{"compound": "amorphous SiO₂ with a methylated surface, used as a model of SiOCH, having 2.8 Si-CH₃ and 1.4 OH per square nanometer", "system": "tris(acetylacetonato)iridium adsorbed on a full inhibitor layer of (dimethylamino)trimethylsilane (bound by SiMe3(NMe2) + H* → SiC3H9* + C2H7N; 0.7 per nm²), 1.45 nm² cell, gas at 10 Pa", "method": "transition-state theory on optB88-vdW//r2SCAN+rVV10", "remark": "not checked against measurements; crowded by its periodic images; one patch of a glass that a learned potential made; the slab may have a lower form; with estimated vibrations", "log10(θ) at adsorption-desorption equilibrium for the intact molecule, 250 °C, reactions ignored": -2.2}
{"compound": "TiN(111) covered by a complete O layer continuing the N sublattice, with H on one third of the O atoms", "system": "Hf(NO3)4 adsorbed, 0.93 nm² cell, gas at 10 Pa", "method": "transition-state theory on rev-vdW-DF2//r2SCAN+rVV10", "remark": "not checked against measurements; includes a rearrangement of the surface", "log10(θ) at adsorption-desorption equilibrium for the intact molecule, 250 °C, reactions ignored": -2.1}
{"compound": "hydroxylated monoclinic ZrO2(-111), with 4.5 bridging OH per nm²", "system": "acetylacetone (enol) adsorbed, 1.33 nm² cell, gas at 10 Pa", "method": "transition-state theory on rev-vdW-DF2//r2SCAN+rVV10", "remark": "not checked against measurements", "log10(θ) at adsorption-desorption equilibrium for the intact molecule, 250 °C, reactions ignored": -5.3}
{"compound": "amorphous Al2O3 with 7.2 OH per nm²", "system": "MoO2Cl2 adsorbed on a full inhibitor layer of butanoic acid (bound by nPrCOOH + OH* → C4H7O2* + H2O; 4.5 per nm²), 1.11 nm² cell, gas at 10 Pa", "method": "transition-state theory on rev-vdW-DF2//r2SCAN+rVV10", "remark": "not checked against measurements; one patch of a glass that a learned potential made; the slab has a lower form; with estimated vibrations", "log10(θ) at adsorption-desorption equilibrium for the intact molecule, 400 °C, reactions ignored": -10.3}
{"compound": "amorphous HfO₂ with 6.7 OH/nm²", "system": "HfCl4 adsorbed on a full inhibitor layer of benzenethiol (bound by PhSH + OH* → C6H5S* + H2O; 4.2 per nm²), 1.19 nm² cell, gas at 10 Pa", "method": "transition-state theory on HSE06-D3(BJ)//r2SCAN+rVV10", "remark": "not checked against measurements; one patch of a glass that a learned potential made; with estimated vibrations", "log10(θ) at adsorption-desorption equilibrium for the intact molecule, 250 °C, reactions ignored": -7.6}
{"compound": "bare ruthenium(0001)", "system": "tricarbonyl(trimethylenemethane)ruthenium adsorbed on a full inhibitor layer of acetylacetone (enol) (bound by Hacac → C5H7O2* + ½ H2; 2.5 per nm²), less one molecule per cell,, 1.57 nm² cell, gas at 10 Pa", "method": "transition-state theory on rev-vdW-DF2//r2SCAN+rVV10", "remark": "not checked against measurements; it binds more strongly between the inhibitors; with estimated vibrations", "log10(θ) at adsorption-desorption equilibrium for the intact molecule, 250 °C, reactions ignored": -8.4}
{"compound": "Si(100) (2×1) reconstructed surface with every dimer atom capped by one Cl", "system": "Si2H6 adsorbed, 1.18 nm² cell, gas at 10 Pa", "method": "transition-state theory on r2SCAN+rVV10", "remark": "not checked against measurements; a lower, reacted state exists", "log10(θ) at adsorption-desorption equilibrium for the intact molecule, 250 °C, reactions ignored": -9.2}
{"compound": "Cu native-oxide surrogate, Cu₂O(100) with 5.6 bridging OH per square nanometer", "system": "tricarbonyl(trimethylenemethane)ruthenium adsorbed on a full inhibitor layer of 3-hexyne (bound by hexyne + H* → C6H11*; 2.8 per nm²), less one molecule per cell,, 1.43 nm² cell, gas at 10 Pa", "method": "transition-state theory on optB88-vdW//r2SCAN+rVV10", "remark": "not checked against measurements; with estimated vibrations", "log10(θ) at adsorption-desorption equilibrium for the intact molecule, 250 °C, reactions ignored": -4.7}
{"compound": "bare molybdenum(110)", "system": "bis(acetylacetonato)dioxomolybdenum adsorbed on a full inhibitor layer of acetic acid (bound by AcOH → C2H3O* + O* + ½ H2; 3.9 per nm²), less one molecule per cell,, 1.54 nm² cell, gas at 10 Pa", "method": "transition-state theory on optB88-vdW//r2SCAN+rVV10", "remark": "not checked against measurements; with estimated vibrations", "log10(θ) at adsorption-desorption equilibrium for the intact molecule, 250 °C, reactions ignored": 0.0}
{"compound": "amorphous TiO2 with 4.1 OH per nm²", "system": "bis(ethylcyclopentadienyl)ruthenium adsorbed on a full inhibitor layer of bis(dimethylamino)dimethylsilane (bound by SiMe2(NMe2)2 + H* → SiC4H12N* + C2H7N; 2.0 per nm²), 1.46 nm² cell, gas at 10 Pa", "method": "transition-state theory on optB88-vdW//r2SCAN+rVV10", "remark": "not checked against measurements; one patch of a glass that a learned potential made; with estimated vibrations", "log10(θ) at adsorption-desorption equilibrium for the intact molecule, 250 °C, reactions ignored": -5.2}
{"compound": "a-Si₃N₄ with an areal density of 4.3 per nm² for NH₂ and 4.3 per nm² for NH", "system": "H2O adsorbed on a full inhibitor layer of acetylacetone (enol) (bound by Hacac + NH2* → C5H7O2* + NH3; 3.4 per nm²), 1.16 nm² cell, gas at 10 Pa", "method": "transition-state theory on r2SCAN+rVV10", "remark": "this method missed its lab check on layers' densities and losses; one patch of a glass that a learned potential made; the slab has a lower form", "log10(θ) at adsorption-desorption equilibrium for the intact molecule, 250 °C, reactions ignored": -7.7}
{"compound": "bare tungsten(110)", "system": "MoCl5 adsorbed on a full inhibitor layer of diethyl sulfide (bound by Et2S → C2H5S* + C2H5*; 2.7 per nm²), 1.48 nm² cell, gas at 10 Pa", "method": "transition-state theory on rev-vdW-DF2//r2SCAN+rVV10", "remark": "not checked against measurements; the inhibitors move aside, over an unknown barrier; with estimated vibrations", "log10(θ) at adsorption-desorption equilibrium for the intact molecule, 400 °C, reactions ignored": 0.0}
{"compound": "bare copper(111)", "system": "H2 adsorbed on a full inhibitor layer of 3-hexyne (bound by hexyne → C6H9* + ½ H2; 2.7 per nm²), 1.48 nm² cell, gas at 10 Pa", "method": "transition-state theory on r2SCAN+rVV10", "remark": "this method missed its lab check on layers' densities and losses", "log10(θ) at adsorption-desorption equilibrium for the intact molecule, 250 °C, reactions ignored": -8.4}
{"compound": "clean C54-TiSi₂(001)", "system": "HfCl4 adsorbed on a full inhibitor layer of bis(dimethylamino)dimethylsilane (bound by SiMe2(NMe2)2 → SiC4H12N* + C2H6N*; 1.3 per nm²), 1.57 nm² cell, gas at 10 Pa", "method": "transition-state theory on r2SCAN+rVV10", "remark": "not checked against measurements; it binds more strongly between the inhibitors; the slab has a lower form; with estimated vibrations", "log10(θ) at adsorption-desorption equilibrium for the intact molecule, 250 °C, reactions ignored": -10.2}